First-principles data

* MgLuNO (No. 123), under biaxial strain of +2% in the (110) plane: DFT (r2SCAN) calculated smallest direct gap 1.286 eV